We ran ωB97M-V//r2SCAN+rVV10 on Mo(CO)6 adsorbed on a full inhibitor layer of acetylacetone (enol) (bound by Hacac + NH2* → C5H7O2* + NH3; 3.4 per nm²) on amorphous Si3N4 with 4.3 NH2 and 4.3 NH per 100 Å² of surface (1.16 nm² cell) (remark: not checked against measurements; one patch of a glass that a learned potential made; the slab has a lower form) and found that its non-dissociative adsorption energy (negative if bound) is -0.54 eV.
We ran optB88-vdW//r2SCAN+rVV10 on tetraisopropoxohafnium adsorbed on a full inhibitor layer of bis(dimethylamino)dimethylsilane (bound by SiMe2(NMe2)2 → SiC4H12N* + C2H6N*; 1.3 per nm²), less one molecule per cell, on bare W(110) slab (1.48 nm² cell) (remark: not checked against measurements) and found that its non-dissociative adsorption energy (negative if bound) is -2.77 eV.
We ran optB88-vdW//r2SCAN+rVV10 on H2O adsorbed on a full inhibitor layer of (dimethylamino)trimethylsilane (bound by SiMe3(NMe2) → SiC3H9* + C2H6N*; 1.3 per nm²) on bare C54 TiSi2(001) surface (1.57 nm² cell) (remark: r2SCAN+rVV10 missed its lab check on layers' densities and losses; the slab has a lower form) and found that its non-dissociative adsorption energy (negative if bound) is -0.64 eV.
We ran r2SCAN+rVV10 on MoCl5 adsorbed on a full inhibitor layer of hexafluoroacetylacetone (enol) (bound by Hhfac + OH* → C5HO2F6* + H2O; 2.7 per nm²), less one molecule per cell, on amorphous Al2O3 with 7.2 OH per nm² (1.11 nm² cell) (remark: not checked against measurements; one patch of a glass that a learned potential made; the slab has a lower form) and found that its non-dissociative adsorption energy (negative if bound) is -1.02 eV.
When bis(ethylcyclopentadienyl)ruthenium adsorbed on a full inhibitor layer of butanethiol (bound by BuSH + OH* → C4H9S* + H2O; 5.6 per nm²), less one molecule per cell, on Cu2O(100) with 5.6 bridging OH/nm² (model of native copper oxide) (1.43 nm² cell) is calculated with r2SCAN+rVV10 (remark: not checked against measurements), the non-dissociative adsorption energy (negative if bound) is -0.71 eV.
When tetrakis(dimethylamido)hafnium adsorbed on a full inhibitor layer of bis(dimethylamino)dimethylsilane (bound by SiMe2(NMe2)2 + H* → SiC4H12N* + C2H7N; 0.7 per nm²) on methyl-functionalized amorphous SiO2 (model of SiOCH) with 2.8 Si-CH3/nm² and 1.4 OH/nm² (1.45 nm² cell) is calculated with rev-vdW-DF2//r2SCAN+rVV10 (remark: not checked against measurements; one patch of a glass that a learned potential made; the slab may have a lower form), the non-dissociative adsorption energy (negative if bound) is -0.72 eV.
We ran rev-vdW-DF2//r2SCAN+rVV10 on HfCl4 adsorbed on a full inhibitor layer of diethyl sulfide (bound by Et2S → C2H5S* + C2H5*; 2.5 per nm²) on bare Ru(0001) (1.57 nm² cell) (remark: not checked against measurements; the inhibitors move aside, over an unknown barrier) and found that its non-dissociative adsorption energy (negative if bound) is -1.40 eV.
We ran RPBE//r2SCAN+rVV10 on hexanethiol adsorbed on bare Mo(110) (1.12 nm² cell) (remark: not checked against measurements) and found that its non-dissociative adsorption energy (negative if bound) is -0.66 eV.